Q: What does r2SCAN give for Na2GeOS2 (Cmc21)?
A: The nearest neighbours (Ge–O) is 1.82 Å, the nearest neighbours (Ge–S) is 2.16 Å and the nearest neighbours (Na–O) is 2.48 Å.

Q: What does r2SCAN give for RhLi2 (P6/mmm)?
A: The nearest neighbours (Li–Li) is 2.44 Å and the nearest neighbours (Rh–Rh) is 2.44 Å.

Task: estimate the r2SCAN result for AgPt3Ba2Ge4 (P-4m2).
Answer: nearest neighbours (Pt–Ge) 2.57 Å, nearest neighbours (Ag–Ge) 2.64 Å and nearest neighbours (Ba–Ge) 3.39 Å

Q: What does r2SCAN give for V2PdSrO8 (P-3m1)?
A: The nearest neighbours (V–O) is 1.63 Å, the nearest neighbours (Pd–O) is 1.96 Å and the nearest neighbours (Sr–O) is 2.61 Å.

Task: estimate the r2SCAN+U result for PuInO4 (Cmmm).
Answer: nearest neighbours (Pu–O) 2.07 Å and nearest neighbours (In–O) 2.14 Å

Task: estimate the r2SCAN result for Sr2SnMoO6 (P21/c).
Answer: nearest neighbours (Mo–O) 2.01 Å, nearest neighbours (Sn–O) 2.04 Å and nearest neighbours (Sr–O) 2.49 Å

Task: estimate the r2SCAN result for cuprous oxide (Cu2O) (Fd-3m).
Answer: nearest neighbours (Cu–O) 1.81 Å

Task: estimate the r2SCAN+rVV10 result for GaBa3Sb (C2/m).
Answer: nearest neighbours (Ga–Ga) 2.84 Å, nearest neighbours (Ba–Ga) 3.26 Å, nearest neighbours (Ba–Sb) 3.48 Å and nearest neighbours (Ba–Ba) 3.52 Å

Q: What does r2SCAN+U give for MnBa2F6 (P-3m1)?
A: The nearest neighbours (Mn–F) is 2.10 Å and the nearest neighbours (Ba–F) is 2.72 Å.

Task: estimate the r2SCAN result for UPtSrO6 (P-31c).
Answer: nearest neighbours (Pt–O) 2.02 Å, nearest neighbours (U–O) 2.10 Å and nearest neighbours (Sr–O) 2.52 Å

Task: estimate the r2SCAN result for ZnCoMn4N2 (P-6m2).
Answer: nearest neighbours (Mn–N) 2.00 Å, nearest neighbours (Mn–Co) 2.55 Å and nearest neighbours (Mn–Zn) 2.70 Å

Q: What does r2SCAN give for LaCo4Ga (P6/mmm)?
A: The nearest neighbours (Co–Co) is 2.43 Å, the nearest neighbours (Co–Ga) is 2.60 Å and the nearest neighbours (La–Co) is 2.80 Å.

Task: estimate the r2SCAN result for HfZrBiP (P63mc).
Answer: nearest neighbours (Hf–P) 2.57 Å, nearest neighbours (Zr–P) 2.61 Å and nearest neighbours (Hf–Bi) 3.01 Å

Task: estimate the r2SCAN result for Ni2CaGe2 (I4/mmm).
Answer: nearest neighbours (Ni–Ge) 2.34 Å and nearest neighbours (Ca–Ge) 3.15 Å

Q: What does r2SCAN give for PaScS3 (Cmcm)?
A: The nearest neighbours (Sc–S) is 2.52 Å and the nearest neighbours (Pa–S) is 2.78 Å.

Q: What does r2SCAN give for Ir6ZrSc5 (Immm)?
A: The nearest neighbours (Zr–Ir) is 2.78 Å and the nearest neighbours (Sc–Ir) is 2.79 Å.

Task: estimate the r2SCAN result for BiSO3F (P21/m).
Answer: nearest neighbours (S–O) 1.53 Å and nearest neighbours (Bi–F) 2.15 Å

Task: estimate the r2SCAN+rVV10 result for YSbSe (I4/mmm).
Answer: nearest neighbours (Sb–Sb) 2.91 Å and nearest neighbours (Y–Se) 2.91 Å

Q: What does r2SCAN give for Ba(NO2)2·H2O (P65)?
A: The nearest neighbours (H–O) is 0.97 Å, the nearest neighbours (N–O) is 1.25 Å and the nearest neighbours (Ba–O) is 2.77 Å.

Task: estimate the r2SCAN result for FeIr3 (C2/m).
Answer: nearest neighbours (Fe–Ir) 2.67 Å

Q: What does r2SCAN give for IrPdNa2F8 (P-1)?
A: The nearest neighbours (Ir–F) is 1.91 Å, the nearest neighbours (Pd–F) is 1.95 Å and the nearest neighbours (Na–F) is 2.23 Å.

Task: estimate the r2SCAN result for Sr7Ba5 (Pmm2).
Answer: nearest neighbours (Ba–Ba) 4.31 Å and nearest neighbours (Sr–Sr) 4.33 Å

Task: estimate the r2SCAN+rVV10 result for PrTl2KI6 (R3).
Answer: nearest neighbours (Pr–I) 3.13 Å, nearest neighbours (K–I) 3.40 Å and nearest neighbours (Tl–I) 3.44 Å

Q: What does r2SCAN give for AgFeZr4 (P4/mcc)?
A: The nearest neighbours (Zr–Fe) is 2.67 Å and the nearest neighbours (Ag–Ag) is 2.83 Å.

Q: What does r2SCAN give for PtNiVTa (Pmmm)?
A: The nearest neighbours (Ni–Pt) is 2.66 Å and the nearest neighbours (Ta–V) is 2.66 Å.

Task: estimate the r2SCAN result for Au3Pd2Y3 (P-62m).
Answer: nearest neighbours (Pd–Au) 2.86 Å and nearest neighbours (Y–Pd) 2.91 Å

Task: estimate the r2SCAN+rVV10 result for CsS2 (I-42d).
Answer: nearest neighbours (S–S) 2.06 Å and nearest neighbours (Cs–S) 3.39 Å

Task: estimate the r2SCAN+rVV10 result for Ce2Rb2Te5 (Cmce).
Answer: nearest neighbours (Ce–Te) 3.10 Å and nearest neighbours (Rb–Te) 3.62 Å

Task: estimate the r2SCAN+U+rVV10 result for TiRb3Cl6 (P-1).
Answer: nearest neighbours (Ti–Cl) 2.39 Å and nearest neighbours (Rb–Cl) 3.12 Å

Task: estimate the r2SCAN result for Ba2NbSbO6 (Pmmn).
Answer: nearest neighbours (Nb–O) 1.85 Å, nearest neighbours (Sb–O) 1.98 Å and nearest neighbours (Ba–O) 2.72 Å

Q: What does r2SCAN give for GaIn2La6 (P-62m)?
A: The nearest neighbours (La–Ga) is 3.18 Å and the nearest neighbours (La–In) is 3.28 Å.

Q: What does r2SCAN give for GdOS (Cmce)?
A: The nearest neighbours (S–S) is 2.09 Å and the nearest neighbours (Gd–O) is 2.28 Å.